DFT (PBE) run on Ge7Si3 (Cm), neutral vacancy on the Si sublattice (V_Si) (site 3 of 3), 30-atom cell, Ge-rich growth conditions (remark: doubtful: it includes the strain energy of another functional's geometry) finished: E_form = 2.30 eV
DFT (PBE) run on ZrHf (P-6m2), substitutional Ta impurity at the Hf site (Ta_Hf), dopant: Ta, 5.56% finished: density of states within about 0.4 eV of the Fermi energy = 1.040 states/eV per atom
DFT (PBEsol) run on Si2CGe (100) (Pmn2_1), 5.1-Å-thick slab finished: surface energy = 1.41 J m-2
DFT (PBE) run on IrWO5 (Amm2), (110) surface, 5.5 Å film finished: mean NN distance = 1.776 Å, distance between the top and bottom atomic planes of the slab = 6.095 Å, shortest interatomic distance = 1.705 Å